Calculated properties

Calculations on tetragonal CaPd4Ge2 (space group P4_2/mnm, No. 136) with r2SCAN yield a unscreened plasma energy of free electrons of 4.45 eV, a least unscreened plasma energy over polarisations of 4.05 eV, a lowest plasmon of 12.55 eV, a plasmonic quality −ε1/ε2 at 633 nm of 0.68, a sunlight absorbed by an opaque piece of 36 % and a daylight through a 10 nm film of 30 %.
Calculations on orthorhombic HfGaGe (space group Cmcm, No. 63) with r2SCAN yield a unscreened plasma energy of free electrons of 5.20 eV, a least unscreened plasma energy over polarisations of 4.18 eV, a lowest plasmon of 17.46 eV, a sunlight absorbed by an opaque piece of 43 %, a daylight through a 10 nm film of 19 % and a width of hyperbolic range of 0.00 eV.
Calculations on tetragonal TaFe2Rh (space group P4/mmm, No. 123) with r2SCAN yield a unscreened plasma energy of free electrons of 4.43 eV, a lowest plasmon of 15.32 eV, a sunlight absorbed by an opaque piece of 42 %, a daylight through a 10 nm film of 12 %, a width of hyperbolic range of 0.00 eV and a mean interband ε2 from 800 to 2500 nm of 28.
With r2SCAN, we obtain for Y4Ag3Au (space group P4/mmm) a unscreened plasma energy of free electrons of 4.92 eV, a least unscreened plasma energy over polarisations of 4.70 eV, a lowest plasmon of 11.52 eV, a plasmonic quality −ε1/ε2 at 633 nm of 0.66, a sunlight absorbed by an opaque piece of 38 % and a daylight through a 10 nm film of 55 %.
With r2SCAN, we obtain for Mg3Rh4Si (space group R-3m) a unscreened plasma energy of free electrons of 5.50 eV, a least unscreened plasma energy over polarisations of 5.42 eV, a lowest plasmon of 18.24 eV, a plasmonic quality −ε1/ε2 at 633 nm of 0.23, a sunlight absorbed by an opaque piece of 39 % and a daylight through a 10 nm film of 30 %.
With r2SCAN, we obtain for La6Ru2RhPt (space group R3) a unscreened plasma energy of free electrons of 2.51 eV, a least unscreened plasma energy over polarisations of 2.39 eV, a lowest plasmon of 10.28 eV, a sunlight absorbed by an opaque piece of 45 %, a daylight through a 10 nm film of 22 % and a width of hyperbolic range of 0.00 eV.
Calculations on Ca2Rh4ZnSn3 (space group P-4m2) with r2SCAN yield a unscreened plasma energy of free electrons of 3.90 eV, a least unscreened plasma energy over polarisations of 3.45 eV, a lowest plasmon of 12.46 eV, a plasmonic quality −ε1/ε2 at 633 nm of 0.41, a sunlight absorbed by an opaque piece of 38 % and a daylight through a 10 nm film of 31 %.
With r2SCAN, we obtain for tetragonal MgFeRh4Ga2 (space group P4/mmm, No. 123) a unscreened plasma energy of free electrons of 4.12 eV, a least unscreened plasma energy over polarisations of 3.63 eV, a lowest plasmon of 18.84 eV, a sunlight absorbed by an opaque piece of 45 %, a daylight through a 10 nm film of 19 % and a width of hyperbolic range of 0.00 eV.
Calculations on rhombohedral Sc2MgAu4Sn (space group R-3m, No. 166) with r2SCAN yield a unscreened plasma energy of free electrons of 4.26 eV, a lowest plasmon of 11.84 eV, a plasmonic quality −ε1/ε2 at 633 nm of 0.44, a sunlight absorbed by an opaque piece of 37 %, a daylight through a 10 nm film of 28 % and a width of hyperbolic range of 0.00 eV.
With r2SCAN, we obtain for monoclinic Mg3InSn2 (space group C2/c, No. 15) a unscreened plasma energy of free electrons of 5.20 eV, a least unscreened plasma energy over polarisations of 4.04 eV, a lowest plasmon of 12.22 eV, a plasmonic quality −ε1/ε2 at 633 nm of 0.53, a sunlight absorbed by an opaque piece of 25 % and a daylight through a 10 nm film of 12 %.
Calculations on orthorhombic BaCu4Si2 (space group Cmmm, No. 65) with r2SCAN yield a unscreened plasma energy of free electrons of 5.36 eV, a least unscreened plasma energy over polarisations of 4.84 eV, a lowest plasmon of 12.21 eV, a plasmonic quality −ε1/ε2 at 633 nm of 0.14, a sunlight absorbed by an opaque piece of 41 % and a daylight through a 10 nm film of 34 %.
With r2SCAN, we obtain for orthorhombic Cu4AgZn2 (space group Immm, No. 71) a unscreened plasma energy of free electrons of 7.67 eV, a least unscreened plasma energy over polarisations of 6.39 eV, a lowest plasmon of 10.78 eV, a plasmonic quality −ε1/ε2 at 633 nm of 1.5, a sunlight absorbed by an opaque piece of 21 % and a daylight through a 10 nm film of 38 %.
Calculations on hexagonal Mg6ZnIn2 (space group P-62m, No. 189) with r2SCAN yield a unscreened plasma energy of free electrons of 5.96 eV, a least unscreened plasma energy over polarisations of 5.04 eV, a lowest plasmon of 11.44 eV, a plasmonic quality −ε1/ε2 at 633 nm of 1.0, a sunlight absorbed by an opaque piece of 22 % and a daylight through a 10 nm film of 13 %.
With r2SCAN, we obtain for AgZnGa (space group C2/m) a unscreened plasma energy of free electrons of 7.43 eV, a least unscreened plasma energy over polarisations of 6.95 eV, a lowest plasmon of 11.56 eV, a plasmonic quality −ε1/ε2 at 633 nm of 0.96, a sunlight absorbed by an opaque piece of 21 % and a daylight through a 10 nm film of 20 %.
Calculations on tetragonal YPd8Cu4 (space group I4/mmm, No. 139) with r2SCAN yield a unscreened plasma energy of free electrons of 3.94 eV, a least unscreened plasma energy over polarisations of 3.77 eV, a lowest plasmon of 7.80 eV, a plasmonic quality −ε1/ε2 at 633 nm of 0.15, a sunlight absorbed by an opaque piece of 39 % and a daylight through a 10 nm film of 23 %.
Calculations on hexagonal WCo7 (space group P-6m2, No. 187) with r2SCAN yield a unscreened plasma energy of free electrons of 3.79 eV, a least unscreened plasma energy over polarisations of 3.20 eV, a lowest plasmon of 15.49 eV, a sunlight absorbed by an opaque piece of 35 %, a daylight through a 10 nm film of 10 % and a width of hyperbolic range of 0.00 eV.
Calculations on TiNiRuIr (space group Pmmm) with r2SCAN yield a unscreened plasma energy of free electrons of 5.83 eV, a least unscreened plasma energy over polarisations of 5.01 eV, a lowest plasmon of 12.11 eV, a sunlight absorbed by an opaque piece of 34 %, a daylight through a 10 nm film of 8 % and a width of hyperbolic range of 0.00 eV.
With r2SCAN, we obtain for monoclinic Ca2Pd2Sb (space group C2/c, No. 15) a unscreened plasma energy of free electrons of 2.29 eV, a least unscreened plasma energy over polarisations of 2.05 eV, a lowest plasmon of 11.42 eV, a sunlight absorbed by an opaque piece of 49 %, a daylight through a 10 nm film of 33 % and a width of hyperbolic range of 0.00 eV.
With r2SCAN, we obtain for hexagonal Nb2Fe3Al (space group P6_3/mmc, No. 194) a unscreened plasma energy of free electrons of 2.30 eV, a least unscreened plasma energy over polarisations of 2.15 eV, a lowest plasmon of 7.72 eV, a plasmonic quality −ε1/ε2 at 633 nm of 0.07, a sunlight absorbed by an opaque piece of 38 % and a daylight through a 10 nm film of 18 %.
With r²SCAN+rVV10, we obtain for monoclinic TiVS4 (space group C2/m, No. 12) a unscreened plasma energy of free electrons of 1.98 eV, a least unscreened plasma energy over polarisations of 0.65 eV, a lowest plasmon of 7.72 eV, a sunlight absorbed by an opaque piece of 61 %, a daylight through a 10 nm film of 37 % and a width of hyperbolic range of 0.03 eV.
With r2SCAN, we obtain for tetragonal Sc2MgRh5B2 (space group P4/mbm, No. 127) a unscreened plasma energy of free electrons of 3.32 eV, a least unscreened plasma energy over polarisations of 3.01 eV, a lowest plasmon of 13.31 eV, a sunlight absorbed by an opaque piece of 46 %, a daylight through a 10 nm film of 25 % and a width of hyperbolic range of 0.00 eV.
With r2SCAN, we obtain for tetragonal La2Pd4SnSi3 (space group P-4m2, No. 115) a unscreened plasma energy of free electrons of 4.75 eV, a least unscreened plasma energy over polarisations of 3.49 eV, a lowest plasmon of 14.20 eV, a plasmonic quality −ε1/ε2 at 633 nm of 0.18, a sunlight absorbed by an opaque piece of 41 % and a daylight through a 10 nm film of 35 %.
With r2SCAN, we obtain for monoclinic Y6GeAs2Se3 (space group C2/m, No. 12) a unscreened plasma energy of free electrons of 4.17 eV, a least unscreened plasma energy over polarisations of 4.00 eV, a lowest plasmon of 16.42 eV, a sunlight absorbed by an opaque piece of 62 %, a daylight through a 10 nm film of 55 % and a width of hyperbolic range of 0.00 eV.
With r2SCAN, we obtain for orthorhombic Y3Pt4Ga4 (space group Immm, No. 71) a unscreened plasma energy of free electrons of 4.05 eV, a least unscreened plasma energy over polarisations of 3.48 eV, a lowest plasmon of 14.27 eV, a plasmonic quality −ε1/ε2 at 633 nm of 0.31, a sunlight absorbed by an opaque piece of 39 % and a daylight through a 10 nm film of 33 %.
With r2SCAN, we obtain for cubic MgPd6Pt (space group Fm-3m, No. 225) a unscreened plasma energy of free electrons of 5.82 eV, a plasmonic quality −ε1/ε2 at 633 nm of 1.2, a sunlight absorbed by an opaque piece of 24 %, a daylight through a 10 nm film of 29 % and a mean interband ε2 from 800 to 2500 nm of 46.
Calculations on tetragonal YPd6In (space group P4/mmm, No. 123) with r2SCAN yield a unscreened plasma energy of free electrons of 3.90 eV, a least unscreened plasma energy over polarisations of 3.70 eV, a lowest plasmon of 9.39 eV, a sunlight absorbed by an opaque piece of 43 %, a daylight through a 10 nm film of 17 % and a width of hyperbolic range of 0.00 eV.
Calculations on tetragonal CaIn2Bi (space group I-4m2, No. 119) with r²SCAN+rVV10 yield a unscreened plasma energy of free electrons of 4.70 eV, a least unscreened plasma energy over polarisations of 4.41 eV, a lowest plasmon of 12.17 eV, a plasmonic quality −ε1/ε2 at 633 nm of 0.92, a sunlight absorbed by an opaque piece of 27 % and a daylight through a 10 nm film of 19 %.
With r2SCAN, we obtain for orthorhombic Ca2AuIn3 (space group Pmm2, No. 25) a unscreened plasma energy of free electrons of 4.96 eV, a least unscreened plasma energy over polarisations of 3.38 eV, a lowest plasmon of 11.18 eV, a plasmonic quality −ε1/ε2 at 633 nm of 0.41, a sunlight absorbed by an opaque piece of 36 % and a daylight through a 10 nm film of 27 %.
With r2SCAN, we obtain for orthorhombic Ca4PdZn3 (space group Pmm2, No. 25) a unscreened plasma energy of free electrons of 4.03 eV, a least unscreened plasma energy over polarisations of 3.08 eV, a lowest plasmon of 10.52 eV, a plasmonic quality −ε1/ε2 at 633 nm of 1.1, a sunlight absorbed by an opaque piece of 29 % and a daylight through a 10 nm film of 43 %.
With r²SCAN+rVV10, we obtain for LaScC (space group Pmmn) a unscreened plasma energy of free electrons of 2.01 eV, a least unscreened plasma energy over polarisations of 1.32 eV, a lowest plasmon of 7.17 eV, a sunlight absorbed by an opaque piece of 57 %, a daylight through a 10 nm film of 35 % and a width of hyperbolic range of 0.00 eV.
Calculations on tetragonal Li8BaAg4 (space group I4/mmm, No. 139) with r2SCAN yield a unscreened plasma energy of free electrons of 4.18 eV, a least unscreened plasma energy over polarisations of 3.92 eV, a lowest plasmon of 7.45 eV, a plasmonic quality −ε1/ε2 at 633 nm of 2.6, a sunlight absorbed by an opaque piece of 19 % and a daylight through a 10 nm film of 53 %.
With r2SCAN, we obtain for hexagonal UReB3 (space group P6_3/mmc, No. 194) a unscreened plasma energy of free electrons of 2.21 eV, a least unscreened plasma energy over polarisations of 1.50 eV, a lowest plasmon of 19.85 eV, a sunlight absorbed by an opaque piece of 46 %, a daylight through a 10 nm film of 20 % and a width of hyperbolic range of 0.00 eV.